Calculations on Ti2Ga3 in P4/m with r2SCAN yield a formation energy of -0.51 eV/atom.